DFT results

ZrS<sub>2</sub> (space group P-3m1, No. 164) | PBE+D3(BJ) | lowest q = 0 optical phonon frequency ν<sub>opt</sub> (minus sign if imaginary) 155.1 cm^-1
ZrHfS<sub>3</sub>Se (space group P3m1, No. 156) | r2SCAN+rVV10 | lowest q = 0 optical phonon frequency ν<sub>opt</sub> (minus sign if imaginary) 24.71 cm^-1
Al<sub>2</sub>PAs (space group R3m, No. 160), under biaxial strain of +2.4% in the (0001) plane, other dimensions fixed | DFT (PBEsol) | lowest q = 0 optical phonon frequency ν<sub>opt</sub> (minus sign if imaginary) 89.64 cm^-1 | ⟨ε<sub>∞</sub>⟩ 9.104
SnCuO<sub>2</sub>, 2D slab, +2.4% equibiaxial in-plane strain | DFT (PBEsol) | lowest q = 0 optical phonon frequency ν<sub>opt</sub> (minus sign if imaginary) 148.2 cm^-1
WC-type WN, external pressure of 16 GPa | DFT (PBEsol) | lowest q = 0 optical phonon frequency ν<sub>opt</sub> (minus sign if imaginary) 507.1 cm^-1
Zn<sub>2</sub>Cd<sub>4</sub>S<sub>5</sub>Te (space group P3m1, No. 156), external pressure of 1 GPa | Stillinger-Weber (force field) | lowest q = 0 optical phonon frequency ν<sub>opt</sub> (minus sign if imaginary) 41.61 cm^-1
B3P2N (space group Cmc21) | GFN1-xTB (tight binding) | lowest q = 0 optical phonon frequency ν<sub>opt</sub> (minus sign if imaginary) 183.9 cm^-1
PdTe<sub>2</sub> (space group Pa-3, No. 205), external pressure of 3 GPa | DFT (PBE) | lowest q = 0 optical phonon frequency ν<sub>opt</sub> (minus sign if imaginary) 57.43 cm^-1
AlGaP<sub>2</sub> (space group P3m1, No. 156), uniaxial strain ε = +0.8% along [0001] | r2SCAN meta-GGA | lowest q = 0 optical phonon frequency ν<sub>opt</sub> (minus sign if imaginary) 99.10 cm^-1
Bi<sub>2</sub>Mg<sub>2</sub>Cd (space group P-3m1, No. 164) | r2SCAN meta-GGA | lowest q = 0 optical phonon frequency ν<sub>opt</sub> (minus sign if imaginary) 48.37 cm^-1
Tl<sub>2</sub>ClI (space group Amm2, No. 38), uniaxial ε_[100] = -4.5%, ε<sub>⊥</sub> = 0 | DFT (PBEsol) | lowest q = 0 optical phonon frequency ν<sub>opt</sub> (minus sign if imaginary) 12.75 cm^-1
MoTe<sub>2</sub>, 2D slab, ε = +4.8% along the shortest lattice translation, zero transverse strain | DFT (PBE) | lowest q = 0 optical phonon frequency ν<sub>opt</sub> (minus sign if imaginary) 108.9 cm^-1
BN (space group Fmm2, No. 42), uniaxial strain ε = +2% along [010] | rev-vdW-DF2 | lowest q = 0 optical phonon frequency ν<sub>opt</sub> (minus sign if imaginary) 748.1 cm^-1
Hg2PCl (space group R3m) | SevenNet-l3i5 (machine-learned potential) | lowest q = 0 optical phonon frequency ν<sub>opt</sub> (minus sign if imaginary) 25.37 cm^-1
PtSeTe (space group P3m1, No. 156), external pressure of 1.5 GPa | r2SCAN+rVV10 | lowest q = 0 optical phonon frequency ν<sub>opt</sub> (minus sign if imaginary) 130.4 cm^-1
C (space group Fd-3m), -0.5% biaxial strain in the (111) plane | PET-OMat-S (machine-learned potential) | lowest q = 0 optical phonon frequency ν<sub>opt</sub> (minus sign if imaginary) 1248 cm^-1